| compound | symmetry | case | method | remark | result |
|---|---|---|---|---|---|
| molybdenum | Im-3m | freestanding (111) thin film (t = 2.28 nm), 25 atomic layers, 300 K, current along [10-1] | PBEsol on rescaled r²SCAN geometries | not checked against measurements | ballistic conductance per width 15.5 G₀/nm; ballistic conductance per cross-sectional area 0.533 ×10¹⁵ S/m²; ratio to the bulk's ballistic conductance per area 0.432; ratio to the bulk's conductivity (at the same constant relaxation time) 0.169 |
| NiAl | Pm-3m | free-standing 3 nm thick (100) film, 21 atomic layers, both faces Al-terminated, 300 K, current along [010] | r2SCAN meta-GGA | not checked against measurements | ballistic conductance per width (Fermi level shifted by -0.2 eV) 38.7 G₀/nm; ballistic conductance per width (Fermi level shifted by -0.1 eV) 38.4 G₀/nm; ballistic conductance per width (Fermi level shifted by +0.1 eV) 38.3 G₀/nm; ballistic conductance per width (Fermi level shifted by +0.2 eV) 37.9 G₀/nm |